Computed values

crystal; symmetry; case; method; remark; result
gas-phase dissociative electron attachment e⁻ + PH2Et → PH2⁻ + C2H5; -; -; ωB97M-V//ωB97X-D3(BJ); not checked against measurements; thermochemical threshold energy at 0 K 1.74 eV
monolayer MoS2 on a polar monolayer of CuGaP2Se6; -; 2×2 on 1×1 cells, the polar layer strained to fit, as the polar layer's dipole switches from away from MoS2 to toward it; rev-vdW-DF2 with spin-orbit coupling; not checked against measurements; "change in the valence band offset (MoS2's edge minus the polar layer's) -0.222 eV; change in the conduction band offset (MoS2's edge minus the polar layer's) -0.296 eV; change in the mean electrostatic potential at MoS2's atoms relative to the polar layer's 0.242 V"
isolated neutral Cl–Mo diatomic system; -; zero of energy at infinitely separated atoms, lowest electronic state obtained; scalar-relativistic ωB97M-V; not checked against measurements; "interaction energy (0.25 Å apart) 7759.8 eV; interaction energy (0.3 Å apart) 5108.3 eV; interaction energy (0.35 Å apart) 3562.2 eV; interaction energy (0.4 Å apart) 2510.8 eV; interaction energy (0.45 Å apart) 1786.5 eV; interaction energy (0.5 Å apart) 1308.6 eV"
H/1H-WS2 (one H atom, free-standing monolayer, one top-side V_S); -; where it lands from below; r²SCAN+rVV10; -; "height above the sheet's mid-plane -2.84 Å; Bader charge of H 0.03 e; magnetic moment in the PAW sphere of H 0.00 μB; shortest distance from the guest H to the sheet's S 1.37 Å; largest displacement of an atom of the sheet 0.18 Å; net spin moment 1 μB"
diamond cubic Si; Fd-3m; Se on Si's site, charge +2; DFT-r2SCAN; -; on-site force constant of Se (in any direction) 7.8 eV/Å²
reactant complex of the gas-phase protolysis MoO2Br2 + (CH3)3CNH2 → MoO2((CH3)3CNH)Br + HBr; -; spin singlet; ωB97X-D3(BJ); -; "H-Br distance (bond that the reaction forms) 2.60 Å; H-Br Mayer bond order (bond that the reaction forms) 0.02"
Al at the (10-12)[1-210] symmetric tilt grain boundary in hcp Ru; -; one solute atom per 0.69 nm²; DFT-PBEsol; the same calculation in r2SCAN missed its lab check; segregation energy from a substitutional site in bulk Ru (negative if bound) (most stable site) -0.61 eV
the gas-phase reaction SiI3OCH(CH2N(CH3)2)(CH3) → CH3N(CH3)CH2CHCH2 + SiI3OH; -; -; transition-state theory on r²SCAN-D4//PBE0-D3(BJ) with Lindemann falloff; the same calculation in ωB97M-V missed its lab check on main-group rates; log10 of the rate constant in s⁻¹ (300 °C, in 100 Pa of N2) -4.0